DFT results

Within DFT (PBEsol), Sr2HfSnO6 [C2/m] (lattice fixed to that of Sr2TiSnO6) is found to have a static dielectric constant of 18.3.
rock-salt calcium oxide [Fm-3m] was studied in r2SCAN meta-GGA, where its static dielectric constant equals 14.0. Experimentally, it has a static permittivity of 11.6.
ScBr2I [Cmcm] was studied in DFT (PBEsol), where its static dielectric constant equals 8.7.
SrThBr6 [R-3] was studied in r2SCAN meta-GGA, where its static dielectric constant equals 7.3.
Within r2SCAN meta-GGA, silver lanthanum molybdate [I-4] (-1.5% biaxial strain parallel to (001)) is found to have a static dielectric constant of 12.7.
Within DFT (PBEsol), Ca2SnTe3 [P-3m1] (remark: doubtful) is found to have a static dielectric constant of 24.7.
RuBiSe [P21/c] was studied in DFT (PBEsol) (remark: doubtful), where its static dielectric constant equals 42.3.
CaMg3H4N4 [P2] was studied in AM05, where its static dielectric constant equals 8.7.